According to r2SCAN+rVV10, an isolated slab with 6 metal-atom layers built from bulk P21/c Hf<sub>0.5</sub>Zr<sub>0.5</sub>O<sub>2</sub> in the (-111) orientation (Hf and Zr in alternate planes, with 2 H2O taken up on each face, doped with 2 Gd for Hf and 1 O vacancy per 44 Å² cell, dopants in the outermost cation layer at the face with the higher vacuum level before doping) (remark: not checked against measurements; sensitive to the arrangement of H) has a doping-induced change in the vacuum-level step (face with the higher undoped vacuum level minus face with the lower) of -1.51 eV.
According to r2SCAN meta-GGA, the V_Si–P complex in cobalt monosilicide (CoSi) (space group #198) (P next to 7 Co and 6 Si) has a lowest of the three local vibrational mode energies of P (host atoms fixed) of 37 meV, a second-lowest of the three local vibrational mode energies of P (host atoms fixed) of 37 meV and a highest of the three localised-mode energies of phosphorus (frozen host) of 47 meV.
At the LAK on r2SCAN geometries level, bulk ZnO (P63mc) in which rhenium occupies 2.78% of the zinc positions (impurity density 1.2×10²¹ cm⁻³) (periodic array of neutral dopants, at the undoped r2SCAN lattice, site symmetry 1, no spin-orbit coupling) (remark: not checked against measurements; another form is close in energy, and other methods may prefer it) shows a doped-to-undoped conduction band velocity ratio at the filling level for one electron per dopant, corrected for supercell band folding of 0.86, a fraction of spectral weight remaining in the unfolded conduction band at the one-electron-per-dopant filling level of 80 %, a Re character of the conduction band at the Fermi level corresponding to one electron per dopant of 9.6 % and a percentage contribution of the replaced atom to the undoped conduction band, at the level it would fill to if each dopant gave one electron of 1.2 %.
According to LAK on r2SCAN geometries, an O atom (bonded to 1 In and 3 Zn; 3.72 Å from the defect) at interstitial H (charge +1; as a hydroxyl; nearest metals Zn at 2.4 Å, In at 2.5 Å, Zn at 2.7 Å, In at 2.7 Å and Ga at 3.0 Å) in amorphous In-Ga-Zn oxide (In:Ga:Zn = 2:1:3) (remark: such values missed their lab check; a learned potential made the glass; includes a lasting rearrangement of the glass) has a ¹⁷O quadrupole coupling constant (C_Q) of 3.06 MHz.
According to r2SCAN meta-GGA, Si on As's site next to interstitial Li in zinc-blende GaAs (space group F-43m) (charge 0, C3v symmetry, local vibrational mode: the 3rd highest of 4, shared by the defect's Si and Li, 2-fold degenerate) has a harmonic isotope shift for ⁷Li → ⁶Li substitution at the defect Li site of 2.4 cm⁻¹ and a change in harmonic wavenumber when the defect's silicon-28 atom is replaced by silicon-30 of -7.9 cm⁻¹.
At the rev-vdW-DF2 level, the band of the antisymmetric C-H stretch of CH3 bonded to N (the highest in wavenumber of 3 such; 9 modes per cell) at the reacting site after the step Hf(NMe2)4 → Hf(NMe2)3* + NMe2* on Ru(0001), with a quarter layer of O in hcp hollows (2×2) (1.0 nm² cell) (remark: such values missed their lab check in r2SCAN+rVV10; the product may have lower forms) shows an intensity-weighted band centre (harmonic) of 2980 cm⁻¹.
According to HSE06 on r2SCAN geometries, an O atom (bonded to 3 Ga; 2.86 Å from the defect) at interstitial H (charge -1; as H on metal; nearest metals Ga at 1.6 Å, Ga at 2.0 Å, Ga at 3.1 Å, Ga at 3.6 Å and Ga at 3.6 Å) in amorphous Ga2O3 (remark: such values missed their lab check; a learned potential made the glass; usually not the lowest form at this charge) has a ¹⁷O quadrupole coupling constant (C_Q) of 5.73 MHz.
At the HSE06 hybrid DFT level, a vacancy–boron defect pair (v<sub>C</sub>–B<sub>C</sub>) in diamond (carbon) (net spin 0 μB at charge +1 and 1 μB at charge 0) (remark: such values missed their lab check) shows a photoluminescence linewidth at 0 K for recombination of a conduction-band electron with the defect in charge state +1 of 0.23 eV and a FWHM at 0 K of the luminescence from hole capture by a centre of charge 0 of 0.24 eV.
According to r2SCAN + transition-state theory with a kT/h prefactor, a near-interface Ge dangling bond backed by three Ge, GeO<sub>2</sub> on Ge(001) (1.5 Å into the Ge from interface 2, total charge 0, reaction: Ge-H + HF → Ge-F + H2) (remark: one path at one site in one model; not checked against measurements) has a log10 k<sub>r</sub> (s⁻¹, ZPE-corrected, T = 125 °C) of -7.6 and a log10 k<sub>r</sub> (s⁻¹, ZPE-corrected, T = 400 °C) of 1.0.
According to G0W0@ωB97X-D3(BJ)//ωB97X-D3(BJ), gaseous Zr(SiH3)Cl3 (name: trichloro(silyl)zirconium) (remark: not checked against measurements) has an E<sub>B</sub> of occupied level 7 (numbered from the HOMO, degenerate levels grouped) of 13.5 eV, an E<sub>B</sub> of occupied level 8 (numbered from the HOMO, degenerate levels grouped) of 13.8 eV, an E<sub>B</sub> of occupied level 9 (numbered from the HOMO, degenerate levels grouped) of 17.7 eV, an E<sub>B</sub> of occupied level 10 (numbered from the HOMO, degenerate levels grouped) of 24.8 eV and an E<sub>B</sub> of occupied level 11 (numbered from the HOMO, degenerate levels grouped) of 38.5 eV.
According to DFT (PBEsol), (100) cleavage through a layer of substitutional Sn on Fe sites in iron (Fe) (space group #229) (3.22 Sn per nm² or 1 per 4 primitive cells of the plane, neutral cell, cut between atomic planes 1.39 Å apart) has a normal traction T<sub>n</sub> at rigid opening δ = 0.25 Å of 23.8 GPa, a normal traction T<sub>n</sub> at rigid opening δ = 0.45 Å of 32.1 GPa, a normal traction T<sub>n</sub> at rigid opening δ = 0.59 Å of 33.6 GPa, a normal traction T<sub>n</sub> at rigid opening δ = 0.65 Å of 33.3 GPa, a normal traction T<sub>n</sub> at rigid opening δ = 0.9 Å of 27.7 GPa and a normal traction T<sub>n</sub> at rigid opening δ = 1.4 Å of 17.9 GPa.
At the LAK with a full core hole on r2SCAN geometries level, a hydroxyl's O at interstitial H (charge +1) in InGaZnO<sub>4</sub> (amorphous, low density, 5.53 g/cm³) (remark: such values missed their lab check; a learned potential made the glass; some sites aren't minima in HSE06; some sites include a lasting rearrangement of the glass) shows a mean O K-edge absorption threshold energy over the 5 sites coordinated to 2 In and 1 Zn (defined at 0.25 Mb, 1 eV broadening, energy axis calibrated on the measured ZnO peak) of 533.33 eV, an O K-edge XAS onset energy averaged over the 3 sites coordinated by 3 In (at a cross section of 0.25 Mb, broadened by 1 eV, aligned to the experimental ZnO peak) of 532.95 eV, a mean O K-edge absorption threshold energy over the 4 sites coordinated to 1 In and 1 Ga (defined at 0.25 Mb, 1 eV broadening, energy axis calibrated on the measured ZnO peak) of 533.27 eV, a ⟨E<sub>onset</sub>⟩ of the O K edge (mean of 3 sites coordinated to 1 In + 1 Ga + 1 Zn, σ<sub>abs</sub> = 0.25 Mb, broadening 1 eV, aligned to exp. ZnO peak) of 533.56 eV, a 37-site mean of the normalised first moment M<sub>1</sub>/M<sub>0</sub> of the O K-edge XAS (528–548 eV integration window, 1 eV broadening, calibrated against the measured ZnO peak) of 539.33 eV and a lowest of 37 site-resolved oxygen K-edge absorption centroids (taken from 528 to 548 eV, spectra broadened by 1 eV and calibrated to the experimental ZnO peak) of 538.78 eV.